First-principles data

We ran HSE06 on r2SCAN geometries on chlorine-doped In2O3 (Ia-3) containing 9.5×10²⁰ cm⁻³ of substitutional Cl_O (2.08% of that sublattice) (periodic array of neutral dopants, at the undoped r2SCAN lattice, no spin-orbit coupling) (remark: this method missed its lab check) and found that its calculated dopant-induced band-gap change ΔEg between host-derived band edges is -0.072 eV. When bulk SiGe (F-43m) in which Al substitutes for 6.25% of the Si (N_Al = 1.5×10²¹ cm⁻³) (ordered alloy, periodic array of neutral dopants, at the undoped r2SCAN lattice, no spin-orbit coupling) is calculated with r2SCAN (remark: the same calculation in HSE06 missed its lab check), the calculated dopant-induced band-gap change ΔEg between host-derived band edges is -0.067 eV. When aluminum-doped R3m InGaZnO4 with a dopant concentration of 3.1×10²¹ cm⁻³ (25% of the indium sites) (crystal with Ga and Zn in separate layers, periodic array of neutral dopants, at the undoped r2SCAN lattice, no spin-orbit coupling) is calculated with TASK on r2SCAN geometries (remark: the same calculation in HSE06 missed its lab check), the calculated dopant-induced band-gap change ΔEg between host-derived band edges is 0.054 eV. When Si (Fd-3m) with Tl on 1.56% of the Si sites (7.7×10²⁰ cm⁻³) (periodic array of neutral dopants, at the undoped r2SCAN lattice, no spin-orbit coupling) is calculated with LAK on r2SCAN geometries (remark: the same calculation in HSE06 missed its lab check), the calculated dopant-induced band-gap change ΔEg between host-derived band edges is -0.226 eV. When InGaZnO4 (R3m) with F on 1.56% of the O sites (7.7×10²⁰ cm⁻³) (crystal with Ga and Zn in separate layers, periodic array of neutral dopants, site beside 1 Ga and 3 Zn, at the undoped r2SCAN lattice, site symmetry 3m, no spin-orbit coupling) is calculated with r2SCAN (remark: the same calculation in HSE06 missed its lab check; another form is close in energy, and other methods may prefer it), the calculated dopant-induced band-gap change ΔEg between host-derived band edges is 0.005 eV. We ran r2SCAN on cubic In2O3 (Ia-3) doped with 1.9×10²¹ cm⁻³ Al (6.25% of the In sites) (periodic array of neutral dopants, site beside 6 O, at the undoped r2SCAN lattice, site symmetry -3, no spin-orbit coupling) (remark: the same calculation in HSE06 missed its lab check; another form is close in energy, and other methods may prefer it; other states lie between the host-like edges) and found that its calculated dopant-induced band-gap change ΔEg between host-derived band edges is 0.014 eV. When 4H-SiC (P63mc) with B on 2.08% of the Si sites (1.0×10²¹ cm⁻³) (periodic array of neutral dopants, site beside 4 C (hexagonal), at the undoped r2SCAN lattice, site symmetry 3m, no spin-orbit coupling) is calculated with LAK on r2SCAN geometries (remark: the same calculation in HSE06 missed its lab check; another form is close in energy, and other methods may prefer it), the calculated dopant-induced band-gap change ΔEg between host-derived band edges is -0.030 eV. When InP (F-43m) with Se on 6.25% of the P sites (1.2×10²¹ cm⁻³) (periodic array of neutral dopants, at the undoped r2SCAN+rVV10 lattice, no spin-orbit coupling) is calculated with LAK on r2SCAN geometries (remark: the same calculation in HSE06 missed its lab check), the calculated dopant-induced band-gap change ΔEg between host-derived band edges is -0.039 eV.